Q: What does HSE06 on r2SCAN+rVV10 geometries give for a free-standing ZrO2 slab (parent phase: polar orthorhombic Pca21, orientation: (010), cation layers: 6) (bulk P along [001], H2O surface density of 4 per 27 Å² on each of the two faces) (remark: not checked against measurements)?
A: The energy relative to the bulk monoclinic (P21/c) phase and free H2O at 0 K is -108.2 meV per cation and the energy of the crystal that it was cut from relative to the bulk monoclinic (P21/c) phase is 62.7 meV per cation.